Simulation summary

1. LaAuZn₂ (R3m, no. 160): MACE-MPA-0 (machine-learned potential) (remark: without LO-TO splitting) top optical phonon 158 cm⁻¹
2. Ca₂Nb₂O₇ (C2/m, no. 12): GGA-PBEsol shear modulus (Hill average) 29.80 GPa, Young's modulus (Hill average) 80.64 GPa, Poisson's ratio (Hill average) 0.353, longitudinal speed of sound in a polycrystal 6.031 km/s, transverse speed of sound in a polycrystal 2.873 km/s, elastic Debye temperature 383.4 K
3. Ti₂Cu₂C (R3̄m, no. 166): MACE-MPA-0 (machine-learned potential) elastic constant C44 51.51 GPa, Poisson's ratio (Hill average) 0.343, longitudinal speed of sound in a polycrystal 5.723 km/s, transverse speed of sound in a polycrystal 2.796 km/s, elastic Debye temperature 395.6 K
4. ordered MgS₀.₅Te₀.₅ (R3m, no. 160): HSE theoretical band gap 2.33 eV